First-principles data

Within optB88-vdW//rev-vdW-DF2, the reaction TiCpCl3(g) + 7 SiH2I2(g) → TiSi2(s) + 7/2 SiI4(g) + 3/2 SiCl2(g) + 5/2 C2H2(g) + 7 H2(g) (remark: this method missed its lab check, putting depositions too far uphill) is found to have an electronic reaction energy of 8.09 eV, a reaction free energy with each gas at 1 bar (200 °C) of 4.04 eV, a reaction free energy with each gas at 1 bar (300 °C) of 3.31 eV and a reaction free energy with each gas at 1 bar (400 °C) of 2.56 eV.